Computed values

crystal & space group & case & theory & CBM depth below vacuum [eV] \\
\hline
sodium titanium oxide (Na$_2$TiO$_3$) & C2/c, #15 & (001) surface plane, d$_{slab}$ = 7.5 Å & PBEsol & 1.56 \\
magnesium cadmium sulfide (MgCd$_2$S$_3$) & Cmc2$_1$, #36 & (100) surface plane, d$_{slab}$ = 12.2 Å & r2SCAN & 3.93 \\
cadmium zinc sulfide (CdZn$_3$S$_4$) & Cm, #8 & (010) surface plane, d$_{slab}$ = 5.8 Å & LDA & 3.93 \\
copper iridium sulfide (CuIrS$_2$) & R$\bar{3}$m, #166 & (11$\bar{2}$0) surface plane, d$_{slab}$ = 10.7 Å & HSE06 & 4.61 \\
Al$_5$As$_3$Sb$_2$(100) & Imm2, #44 & d$_{slab}$ = 8.3 Å & optPBE-vdW & 4.22 \\
BSe & - & 2D form & r2SCAN-L & 2.59 \\
strontium beryllium nitride (SrBe$_2$N$_2$) & I4/mcm, #140 & (101) surface plane, d$_{slab}$ = 8.9 Å & PBEsol & 2.09 \\
In2Al3P5 & R3m & (11-20) surface, 4.0 Å film & revTPSS & 3.61 \\
Ag$_2$GaInSe$_2$Te$_2$(100) & C2, #5 & d$_{slab}$ = 12.5 Å & r2SCAN+D4 & 4.97 \\
In2ZrI6 & R-3 & sheet, 3 layers & rVV10 & 4.35 \\
cesium oxide (CsO) & Cmce, #64 & (110) surface plane, d$_{slab}$ = 8.0 Å & r2SCAN & 0.51 \\
SeSr$_6$Te$_5$(010) & C2/m, #12 & d$_{slab}$ = 13.9 Å & HSE12s & 2.48 \\
NaCd2InS4 & I-42m & (100) surface, 9.0 Å film & r2SCAN & 4.17 \\
AlAsInSb(100) & Pmn2$_1$, #31 & d$_{slab}$ = 6.5 Å & PBEsol & 4.39 \\
copper chromium sulfide (Cu$_2$CrS$_4$) & P$\bar{4}$2m, #111 & 2D form, number of layers: 1 & LDA & 5.37 \\
cadmium zinc sulfide (CdZnS$_2$) & Pna2$_1$, #33 & (100) surface plane, d$_{slab}$ = 10.2 Å & vdW-DF2 & 4.66 \\